Simulation summary

Q: What does PBEsol give for CaPd2Al (Pmmn)?
A: The bulk modulus is 60 GPa.

Q: What does PBEsol give for Cd3Mg2S4Se (R3m) (ε_biax = -1.5% in the (10-10) plane)?
A: The volume is 24 Å³/atom.